compound; space group; method; result
Co1 Ni5 Pt1 Ru1; P4/mmm, No. 123; PBEsol+DMFT; "highest long-lived on-site d-electron moment in the paramagnetic (PM) phase 1.271 μ_B; maximum equal-time d-shell moment 1.781 μ_B; mass enhancement factor 2.118"
As2 Ni1 Sr1 Ti1; I-4m2, No. 119; PBEsol; volume per atom 20 Å^3/atom